First-principles data

- AgCuIn2Se4 [Fmm2]: PBEsol+D3(BJ) (remark: doubtful: it includes the strain energy of another functional's geometry) relative energy vs. I$\bar{4}$ ordering 0.580 meV atom⁻¹
- HgGa$_2$S$_4$ (mercury gallium sulfide) [Aem2]: HSE06 (remark: doubtful: it includes the strain energy of another functional's geometry) relative energy vs. I$\bar{4}$ ordering 27.78 meV atom⁻¹
- ZnGa$_2$S$_4$ (zinc gallium sulfide) [Ama2]: PET-MAD-S 1.6 (machine-learned potential) relative energy vs. I$\bar{4}$ ordering 19.87 meV atom⁻¹
- BaSrTiSnO6 [P42/mmc]: PBE (remark: doubtful: the cells may differ in a second way, such as a distortion that only some of them made, so their differences needn't come from the stated change) relative energy vs. I$\bar{4}$ ordering -1.921 meV atom⁻¹